First-principles data

Sc5Au3 in P63/mcm
functional: r²SCAN
atomic volume: 20.7 Å^3/atom

K2Ru3O8 in C2/m
functional: r²SCAN
shortest Ru–O bond length: 1.92 Å
shortest K–O bond length: 2.63 Å

MnFe intermetallic in Imma
functional: r²SCAN
orbital-resolved DOS at E_F for Mn 3d (eV⁻¹ per Mn atom): 0.27
orbital-resolved DOS at E_F for Fe 3d (eV⁻¹ per Fe atom): 0.48

calcium chromium oxide (Ca2Cr2O7) in P-1
functional: r2SCAN+U
formation energy per atom: -2.50 eV atom⁻¹